First-principles data

[GGA-PBEsol] TiV2MoO6 in R3, +1.2% biaxial strain in the (11-20) plane (remark: without LO-TO splitting): highest Γ-point phonon frequency = 624 cm-1
[GGA-PBEsol] CsFeF6 in R-3m (remark: without LO-TO splitting): highest Γ-point phonon frequency = 667 cm-1